r²SCAN gives a Ga atom (bonded to 4 O; 2.69 Å from the defect) at interstitial H (charge +1; as a hydroxyl; nearest metals Ga at 2.4 Å, In at 2.6 Å, Ga at 2.7 Å, In at 2.7 Å and Ga at 2.8 Å) in amorphous In-Ga oxide (In:Ga = 2:1) (remark: such values missed their lab check; a learned potential made the glass) a C_Q (e²qQ/h) of ⁷¹Ga of -14.3 MHz and an asymmetry ηQ of the quadrupole coupling tensor of 0.75.
r²SCAN gives a Ga atom (bonded to 4 O; 3.07 Å from the defect) at an O vacancy holding one H (charge +1; as H on metal; the missing O was bonded to 3 Ga; nearest metals Ga at 2.0 Å, Ga at 2.0 Å, Ga at 2.2 Å, Ga at 3.1 Å and Ga at 3.3 Å) in Ga2O3 (amorphous) (remark: such values missed their lab check; a learned potential made the glass) a C_Q (e²qQ/h) of ⁷¹Ga of -18.9 MHz and an asymmetry ηQ of the quadrupole coupling tensor of 0.87.